With rev-vdW-DF2, we obtain for CH2CHC* → CHCHC* + H* on Mo(110) a C-H distance in the transition state (breaking bond) of 1.54 Å, a magnitude of the transition state's imaginary frequency (rigid slab) of 1066 cm-1, a net Bader charge on the adsorbate in the transition state of -1.46 e and a zero-point correction to the forward barrier of -0.15 eV.

With rev-vdW-DF2, we obtain for the reaction cyclo[CCCH2CH2CH(O)CHCH2CH2]* + O* → cyclo[CCCH2CH2CCH(O)CH2CH2]* + OH* on Ir(211) (remark: a lower path, on which other bonds change too, may exist; a much lower path may exist) a C-H distance in the transition state (breaking bond) of 1.47 Å, a H-O distance in the transition state (forming bond) of 1.19 Å, a magnitude of the transition state's imaginary frequency (rigid slab) of 1371 cm-1, a net Bader charge on the adsorbate in the transition state of -1.20 e and a zero-point correction to the forward barrier of -0.18 eV.

With rev-vdW-DF2, we obtain for the reaction CH3* → CH2* + H* on Rh(211) a C-H distance in the transition state (breaking bond) of 1.68 Å, a magnitude of the transition state's imaginary frequency (rigid slab) of 766 cm-1, a net Bader charge on the adsorbate in the transition state of -0.18 e and a zero-point correction to the forward barrier of -0.11 eV.

With rev-vdW-DF2, we obtain for the CH2CHC(O)CHC* + O* → CHCHC(O)CHC* + OH* step on the (0001) surface of Ru a C-H distance in the transition state (breaking bond) of 1.57 Å, a H-O distance in the transition state (forming bond) of 1.26 Å, a magnitude of the transition state's imaginary frequency (rigid slab) of 1508 cm-1, a net Bader charge on the adsorbate in the transition state of -1.90 e and a zero-point correction to the forward barrier of -0.17 eV.